cleavage of the Si–O bond by aqueous HF₂⁻ in the Si(OH)₃-OSiH₃ cluster model of SiO₂, no further explicit waters, etchant at 1 mol/L, associative path by r2SCAN-D4/SMD//B3LYP-D4 (remark: this method missed its lab check; with so few waters the separated reactants lie too high, so the etchant seems too reactive) -> overall free-energy barrier ΔG‡ (25 °C, largest climb from the reactants or any earlier minimum) 37.3 kJ mol⁻¹, log10 k (Eyring, per bond, k in s⁻¹, 25 °C, 1 M etchant) 6.3
aqueous cleavage of the Si-B bond of SiH2(OH)-BH3⁻ (a cluster model of boron-doped silicon) by HF2⁻, explicit solvation by 3 extra waters, 1 molar etchant, direct channel, not via an adduct by ωB97M-V/C-PCM//B3LYP-D4 (remark: this method missed its lab check; continuum solvation is poor at so high a charge) -> overall free-energy barrier ΔG‡ (25 °C, largest climb from the reactants or any earlier minimum) 122.9 kJ mol⁻¹, log10 k (Eyring, per bond, k in s⁻¹, 25 °C, 1 M etchant) -8.7
aqueous-phase Ga–O bond scission by OH⁻ in the gallium silicate model cluster [Ga(OH)₃-OSi(OH)₃]⁻, 3 extra explicit H2O, [etchant] = 1 M, hydrolysis pathway by ωB97M-V/SMD//B3LYP-D4 (remark: this method missed its lab check; continuum solvation is poor at so high a charge; the metal has fewer neighbors than in many solids, so may react far more easily than its film; the metal may hold too few waters; ωB97M-V's barriers on metals are below measured ones; forms with a further bridge, which can be much lower, were left out) -> overall free-energy barrier ΔG‡ (25 °C, largest climb from the reactants or any earlier minimum) 35.3 kJ mol⁻¹, log10 k (Eyring, per bond, k in s⁻¹, 25 °C, 1 M etchant) 6.6
the aqueous cleavage of the Si-N bond of Si(OH)3-NHSiH3 (a cluster model of silicon nitride) by water (helped by NH4⁺), 3 further explicit waters, etchant at 1 mol/L, associative path by ωB97M-V/SMD//B3LYP-D4 (remark: this method missed its lab check; ωB97M-V's Si-N barriers are far below those from measured etch rates) -> overall free-energy barrier ΔG‡ (25 °C, largest climb from the reactants or any earlier minimum) 71.1 kJ mol⁻¹, log10 k (Eyring, per bond, k in s⁻¹, 25 °C, 1 M etchant) 0.3, log_10 of the per-bond second-order Eyring rate constant (M⁻¹ s⁻¹) at 25 °C in the dilute limit 0.3
aqueous-phase reaction in which H₂O₂ oxidizes the Ge-H bond of a GeH(SiH₃)F-H cluster used to model SiGe, 1 M etchant, +3 explicit H2O, multi-step oxidation by DLPNO-CCSD(T)/CBS//B3LYP-D4 plus ωB97M-V/SMD solvation (remark: this method missed its lab check; ωB97M-V's barriers for Ge and SiGe are far above those from measured etch rates) -> overall free-energy barrier ΔG‡ (25 °C, largest climb from the reactants or any earlier minimum) 148.2 kJ mol⁻¹, log10 k (Eyring, per bond, k in s⁻¹, 25 °C, 1 M etchant) -13.2
neutral Ge–Si bond hydrolysis in GeH₂(OH)–SiH₃ (SiGe cluster model) in water, 3 additional explicit water molecules, pure water, direct pathway without an adduct by ωB97M-V/C-PCM//B3LYP-D4 (remark: this method missed its lab check; ωB97M-V's barriers for Ge and SiGe are far above those from measured etch rates) -> overall free-energy barrier ΔG‡ (25 °C, largest climb from the reactants or any earlier minimum) 177.4 kJ mol⁻¹, log10 of the pseudo-first-order Eyring rate constant per bond in s⁻¹ at 25 °C in pure water -18.3
aqueous oxidation of the Si-Si bond of SiH2-SiH2 in the ring SiH2(SiH2)4 (a cluster model of amorphous silicon) by HO2⁻, alternative path (not the lowest found) via multi-step oxidation, 3 extra explicit waters, 1 M etchant by ωB97M-V/SMD//B3LYP-D4 (remark: this method missed its lab check) -> overall free-energy barrier ΔG‡ (25 °C, largest climb from the reactants or any earlier minimum) 52.6 kJ mol⁻¹
the aqueous cleavage of the Si-N bond of Si(NH2)3-NH2 (a cluster model of silicon nitride) by H2PO4⁻, 3 further explicit waters, etchant at 1 mol/L, associative path by PBE0-D3(BJ)/SMD//B3LYP-D4 (remark: this method missed its lab check; ωB97M-V's Si-N barriers are far below those from measured etch rates) -> overall free-energy barrier ΔG‡ (25 °C, largest climb from the reactants or any earlier minimum) 30.0 kJ mol⁻¹, log10 k (Eyring, per bond, k in s⁻¹, 25 °C, 1 M etchant) 7.5
wet-chemical oxidation of silicon by an aqueous HCl/H₂O₂ mixture as modeled at the Si-Si bond of the Si(OH)₃-SiH₃ cluster, extra explicit H2O: 3, etchant: 1 M and preassociated, oxidation: multistep by ωB97M-V/C-PCM//B3LYP-D4 (remark: this method missed its lab check) -> overall free-energy barrier ΔG‡ (25 °C, largest climb from the reactants or any earlier minimum) 82.8 kJ mol⁻¹, log10 k (Eyring, per bond, k in s⁻¹, 25 °C, 1 M preassociated etchant) -1.7
the aqueous oxidation of the Si-H bond of Si(OSiH3)3-H (a cluster model of silicon's native oxide) by H2O2 with H3O⁺, 3 further explicit waters, etchant at 1 mol/L, its parts already together, a second alternative to the lowest path found, multistep oxidation by PBE0-D3(BJ)/SMD//B3LYP-D4 (remark: this method missed its lab check) -> overall free-energy barrier ΔG‡ (25 °C, largest climb from the reactants or any earlier minimum) 120.4 kJ mol⁻¹
Si–O bond cleavage in Si(OH)₂F-OSi(OH)₃ (a cluster model of SiO₂) by HF in aqueous solution, 1 M etchant, 3 more waters treated explicitly, associative channel by ωB97M-V/C-PCM//B3LYP-D4 (remark: this method missed its lab check) -> overall free-energy barrier ΔG‡ (25 °C, largest climb from the reactants or any earlier minimum) 40.2 kJ mol⁻¹, log10 k (Eyring, per bond, k in s⁻¹, 25 °C, 1 M etchant) 5.8
aqueous cleavage of the Si-N bond of Si(NHSiH3)2F-NHSiH3 (a cluster model of silicon nitride) by water (helped by NH4⁺), 1 M etchant, 3 more waters treated explicitly, associative channel by ωB97M-V/C-PCM//B3LYP-D4 (remark: this method missed its lab check; ωB97M-V's Si-N barriers are far below those from measured etch rates) -> overall free-energy barrier ΔG‡ (25 °C, largest climb from the reactants or any earlier minimum) 83.1 kJ mol⁻¹, log10 k (Eyring, per bond, k in s⁻¹, 25 °C, 1 M etchant) -1.8
the aqueous cleavage of the Zr-N bond of Zr(OH)3-NH2 (a cluster model of the oxidised surface of a nitride of Zr) by F⁻, 3 further explicit waters, etchant at 1 mol/L, a path on which the metal first binds the new group by ωB97M-V/C-PCM//B3LYP-D4 (remark: this method missed its lab check; the metal has fewer neighbors than in many solids, so may react far more easily than its film; the metal may hold too few waters; ωB97M-V's barriers on metals are below measured ones) -> overall free-energy barrier ΔG‡ (25 °C, largest climb from the reactants or any earlier minimum) 48.4 kJ mol⁻¹, log10 k (Eyring, per bond, k in s⁻¹, 25 °C, 1 M etchant) 4.3
Si–Ge bond oxidation in SiH₂(OH)-Ge(GeH₃)₃ (SiGe cluster model) by aqueous H₂O₂, 1 M etchant, +3 explicit H2O, multi-step oxidation by PBE0-D3(BJ)/SMD//B3LYP-D4 (remark: this method missed its lab check; ωB97M-V's barriers for Ge and SiGe are far above those from measured etch rates) -> overall free-energy barrier ΔG‡ (25 °C, largest climb from the reactants or any earlier minimum) 75.9 kJ mol⁻¹, log10 k (Eyring, per bond, k in s⁻¹, 25 °C, 1 M etchant) -0.5
cleavage of the Si–Ge bond by aqueous OH⁻ in the Si(GeH₃)F₂-GeH₃ cluster model of SiGe, 3 additional explicit H₂O, etchant at 1 mol L⁻¹, alternative pathway (associative) rather than the lowest found by ωB97M-V/C-PCM//B3LYP-D4 (remark: this method missed its lab check; rough, as a constrained structure stands in for a saddle; ωB97M-V's barriers for Ge and SiGe are far above those from measured etch rates) -> overall free-energy barrier ΔG‡ (25 °C, largest climb from the reactants or any earlier minimum) 46.8 kJ mol⁻¹
the aqueous cleavage of the Si-N bond of Si(NH2)F2-N(SiH3)2 (a cluster model of silicon nitride) by F⁻, 3 further explicit waters, etchant at 1 mol/L, an alternative to the lowest path found, associative path by r2SCAN-D4/SMD//B3LYP-D4 (remark: this method missed its lab check; ωB97M-V's Si-N barriers are far below those from measured etch rates) -> overall free-energy barrier ΔG‡ (25 °C, largest climb from the reactants or any earlier minimum) 62.0 kJ mol⁻¹